Simulation summary

Rb2NaLiSe2 [P-4m2] by DFT-HSE06 => computed energy gap 3.24 eV
BrFeNaO6 [P312] by DFT-HSE06 => computed energy gap 2.85 eV
S3SeTeZn5 [R3m], ε_biax = +1.5% in the (10-10) plane by DFT-HSE06 => computed energy gap 0.96 eV
AgAlTe2O8 [C2/m] by r2SCAN50 => computed energy gap 6.31 eV
Ag2Te [P212121] by DFT-r2SCAN => computed energy gap 0.17 eV [measured: Ag2Te (P21/c): band gap 0.02 eV]
Mo2Ta5 [R-3m] by vdW-DF-cx => computed energy gap 0.00 eV
In2Ni2Sr [I4/mmm] by DFT-PBEsol => computed energy gap 0.00 eV
MgSeTe4Zn4 [R3m], at 2 GPa by DD-RSH-CAM => computed energy gap 2.18 eV
Sc2SiGeS6 [R3] by DD-RSH-CAM => computed energy gap 2.41 eV
CdMgP4Pb2 [I-4] by HISS => computed energy gap 0.93 eV
Ir3Ni [R-3m] by HSE03 => computed energy gap 0.00 eV
CdO4Sc2 [Fd-3m] by DFT (LDA) => computed energy gap 2.87 eV
IrO4Pd [Cmmm], (001) biaxial strain, ε_∥ = +2.25%, ε_⊥ = 0 by MS2 => computed energy gap 0.00 eV
BrLuMoO4 [P-1], uniaxial ε_[001] = +1.6%, ε_⊥ = 0 by DFT-HSE06 => computed energy gap 3.23 eV
Ba3SSe2 [C2/c], lattice fixed to that of Pb3SSe2 by DFT-HSE06 => computed energy gap 2.30 eV
BeMgTe3Zn [P3m1] by LDA (VWN) => computed energy gap 1.67 eV
ordered Ga0.5Al0.5As [Pmm2], lattice fixed to that of GaAlP2 by DFT-HSE06 => computed energy gap 1.81 eV
Cd4SSe4Zn [Imm2], +3% shear, axes [100] and [010] by DFT-PBEsol => computed energy gap 0.58 eV
Hf2Nb2Si4TaTi [P2/m] by DFT-HSE06 => computed energy gap 0.00 eV
AuC2Rb [P4/mmm], lattice fixed to that of KAuC2 by TM => computed energy gap 1.75 eV
InZn3Zr2 [Pmm2] by DFT (LDA) => computed energy gap 0.00 eV
InLiS2 [Pmn21] by DFT (LDA) => computed energy gap 1.07 eV [measured: InLiS2 (Pna21): band gap 3.56 eV (298 K)]
Pd2Sn3 [P-3m1] by DFT-HSE06 => computed energy gap 0.00 eV
HfMo [Cmm2] by DFT-PBEsol => computed energy gap 0.00 eV